First-principles data

We ran WC on NaAgIn2Se4 [#40] (remark: doubtful: it includes the strain energy of another functional's geometry) and found that its total energy with respect to the I-4-ordered phase is 65.16 meV/atom.
We ran HSE06 hybrid DFT on Ag2CuNTe4 [#113] (remark: doubtful: it includes the strain energy of another functional's geometry) and found that its total energy with respect to the I-4-ordered phase is 2.965 meV/atom.
When HgZnSn2Sb4 [Aem2] is calculated with GAM (remark: doubtful: it includes the strain energy of another functional's geometry), the total energy with respect to the I-4-ordered phase is 14.31 meV/atom.
When CuGaSiSe4 [#39] is calculated with r2SCAN meta-GGA, the total energy with respect to the I-4-ordered phase is 42.10 meV/atom.